DFT results

r2SCAN gives W2NbTa3C3 in P3m1, #156 (ordering with P3m1 symmetry, 25% of pairs unlike) a volume per atom of 13 Å3/atom.

r2SCAN gives ZrBi2Ag2O4Se2 in I4/mmm, #139 a m_h* (harmonic average over directions) of 0.599 m0 and a 50th-percentile optical transition energy of 4.454 eV.

MS0 predicts that SnInNi2 in Ama2, #40 (at a pressure of 4 GPa) has a theoretical band gap E_g of 0.0 eV.

PBEsol gives Zn3Cd3S2Se4 in P3m1, #156 a m_h* (harmonic average over directions) of 0.258 m0.

WC gives Cd3PbSeTe3 in Pmm2, #25 a theoretical min. direct gap of 1.450 eV.

MACE-MPA-0 (machine-learned potential) gives Al5Ni3PtCo in I4/mmm, #139 a polycrystalline shear modulus in the Voigt-Reuss-Hill approximation of 63.25 GPa, a Young's modulus (Voigt–Reuss–Hill average) of 169.9 GPa, a max. Γ phonon freq. (computed cell) of 342.6 cm-1, a total energy with respect to the P4mm configuration with 18% unlike-atom pairs of 6.721 meV/atom, a ν (Hill average) of 0.343 and a longitudinal wave velocity of the polycrystalline aggregate of 5.925 km/s.

PBEsol predicts that LiPdSr2As2 in Pmma, #51 has a density of 5.259 g/cm³, an average distance from each atom to its closest neighbor of 2.746 Å, a unit-cell edge length a of 8.587 Å, a cell length b of 4.280 Å and a cell parameter along the c axis of 7.534 Å.

optPBE-vdW predicts that W2HfSi2C5 in R3m, #160 has a volume per atom of 13 Å3/atom.